Computed values

crystal  symmetry  case  method  remark  result
amorphous multicomponent oxide with In, Ga and Zn cations in a mole ratio of 3:1:1  -  Zn atom (neighbours O at 2.00, 2.03 and 2.04 Å; H at 1.70 Å; nearest metal Zn at 3.08 Å; 1.7 Å from the defect) at an O vacancy holding two H (charge 0; as two H on metals; the missing O was bonded to 1 In and 3 Zn; nearest metals Zn at 1.9 Å, Zn at 2.1 Å, In at 2.1 Å, Zn at 2.8 Å and Zn at 3.3 Å)  DFT-r2SCAN  not checked against measurements; a learned potential made the glass; with the core hole its sign may differ  initial-state ΔBE(Zn 1s) vs. the Zn mean in the defect-free film 0.61 eV; initial-state zinc 1s core-electron binding energy minus that of the same atom without the defect 0.51 eV
interstitial H in amorphous In-Ga-Zn oxide (In:Ga:Zn = 2:1:2)  -  mean over sites  DD-PBE0  a learned potential made the glass; not checked against measurements; some of its traps are shallow in r2SCAN, and may ionise in a larger cell  relative energy of OH beside two trapped electrons with respect to the hydride (q = -1) -0.48 eV
zinc-blende GeSi  F-43m  Nb on Si's site  r²SCAN with HSE06 band edges  -  q_min (lowest stable charge state) -1 e
surface reaction AlF2_ads → AlF_ads + F_ads on single-crystal Rh(111)  -  -  harmonic transition-state theory on rev-vdW-DF2  this method missed its lab check on barriers  log10(kf/s⁻¹) at 200 °C -0.1; log10(kf/s⁻¹) at 300 °C 2.1; log10(kf/s⁻¹) at 400 °C 3.7; log10 of the reverse rate constant in s⁻¹ at 300 °C, per site at unit coverages 11.4
CHCHCHCC* → CHCHCH* + C2* on Ni-terminated δ-Ni2Si(100) (b < a < c)  -  -  r²SCAN+rVV10//rev-vdW-DF2  the same calculation in rev-vdW-DF2 missed its lab check  Ea from the adsorbed reactant 1.47 eV
antipolar orthorhombic Pbca HfO2 with a titanium cation fraction of 6.25%  -  polar-phase (111) in-plane lattice, ε∥ = +3%, this phase in its lowest-energy epitaxial orientation, single quasirandom Hf30Ti2O64 supercell  HSE06 on r²SCAN+rVV10 geometries  not checked against measurements  ΔE vs. polar Pca21 film 28.1 meV per formula unit
Pd2Be  No. 139  -  r²SCAN + SOC + Boltzmann transport  the same calculation in r2SCAN missed its lab check  a-axis phonon-limited resistivity at 373 K 3.90 μΩ·cm; electron-phonon resistivity at 373 K along [001] 6.35 μΩ·cm; phonon-limited electrical resistivity at 373 K, averaged over directions 4.48 μΩ·cm
a-In-Ga-O (cation ratio In:Ga = 1:1)  -  O atom (bonded to 2 In and 2 Ga; 2.69 Å from the defect) at an O vacancy (charge 0; the missing O was bonded to 1 In and 3 Ga; nearest metals In at 1.5 Å, Ga at 1.6 Å, Ga at 2.7 Å, Ga at 2.7 Å and Ga at 3.1 Å)  LAK on r²SCAN geometries  such values missed their lab check; a learned potential made the glass; includes a lasting rearrangement of the glass  ¹⁷O NMR quadrupolar coupling parameter C_Q -2.98 MHz
ScAl  No. 221  V_ScV_Al  RPBE + transition-state theory with r²SCAN vibrations  the same calculation in r2SCAN missed its lab check on diffusion in compounds  log₁₀ of the defect's own diffusivity (cm²/s, not multiplied by defect concentration) at 300 °C -11.5
amorphous Ga-Zn oxide (Ga:Zn = 2:1)  -  O atom (bonded to 3 Ga; 3.99 Å from the defect) at interstitial H (charge -1; as H on metal; nearest metals Ga at 1.6 Å, Ga at 2.1 Å, Ga at 2.9 Å, Zn at 3.1 Å and Zn at 3.2 Å)  HSE06 on r²SCAN geometries  such values missed their lab check; a learned potential made the glass; usually not the lowest form at this charge; includes a lasting rearrangement of the glass  ¹⁷O NMR quadrupolar coupling parameter C_Q 5.23 MHz
Cu/Cu(111), single adatom at a B-type step with alternating Cu and Ru edge atoms  -  -  transition-state theory on r²SCAN+rVV10 with PBEsol's prefactor  this method missed its lab check on barriers; the added element's arrangement is assumed  step-down hop rate per path at 25 °C 4.2e+06 s⁻¹; step-down hop rate per path at 100 °C 5.8e+07 s⁻¹; step-down hop rate per path at 250 °C 1.2e+09 s⁻¹; step-down hop rate per path at 400 °C 6.3e+09 s⁻¹
reaction SnCl2(g) + SiH4(g) → Sn(SiH3)Cl(g) + HCl(g)  -  -  PBE0-D3(BJ)//ωB97X-D3(BJ)  not checked against measurements; the saddle lies below the separated products  activation enthalpy ΔH‡ at 298 K for the singlet pathway from isolated reactants 114.0 kJ mol⁻¹
formation of IrF5 and SiH3F from IrF6 and SiH3 via gas-phase abstraction  -  -  PBE0-D3(BJ)//ωB97X-D3(BJ)  the same calculation in ωB97M-V missed its lab check on transition metals' reaction enthalpies; a ground state's spin is unsure; strong spin-orbit coupling is left out  enthalpy of reaction at 298 K -276.1 kJ mol⁻¹
β-Si3N4(0001) with 6.0 NH2/nm² and 6.0 NH/nm²  -  band of the symmetric N-H stretch of hydrogen-bonded NH2 bonded to Si (the lower in wavenumber of 2 such; 2 modes per cell) at the reacting site after the step N-MoF5* + N2H4 → N-MoF4(NHNH2)* + HF (earlier: MoF6 binds at N-H and loses F as HF; one surface proton had also moved), simulation cell of 1.5 nm²  DFT-PBEsol  the product may have lower forms  d_avg of the bonds involved in the stretching mode 1.028 Å
methylated amorphous SiO2 as a model for SiOCH, with 2.8 Si–CH3 nm⁻² and 1.4 OH nm⁻²  -  reaction Mo(cht)(CO)3 → Mo(cht)(CO)2* + CO (Mo(cht)(CO)3 = tricarbonyl(cycloheptatriene)molybdenum), 1.45 nm² periodic slab, gas held at 10 Pa  transition-state theory on rev-vdW-DF2//r²SCAN+rVV10  this method missed its lab check on sticking probabilities; one patch of a glass that a learned potential made; the slab may have a lower form; with estimated vibrations  log10(net TOF / s⁻¹) at 150 °C, without competing reactions -14.5; log10(net TOF / s⁻¹) at 250 °C, without competing reactions -12.0; log10(net TOF / s⁻¹) at 350 °C, without competing reactions -10.3; log10(net TOF / s⁻¹) at 450 °C, without competing reactions -9.0
an isolated pair of neutral H and Sr atoms  -  lowest electronic state found, classical scattering by the repulsive part of the potential, by centre-of-mass energy  scalar-relativistic Hartree-Fock  not checked against measurements  diffusion cross-section Q⁽¹⁾ at E = 100 eV 1.14 Å²; diffusion cross-section Q⁽¹⁾ at E = 300 eV 0.483 Å²; diffusion cross-section Q⁽¹⁾ at E = 1000 eV 0.157 Å²; diffusion cross-section Q⁽¹⁾ at E = 3000 eV 0.0494 Å²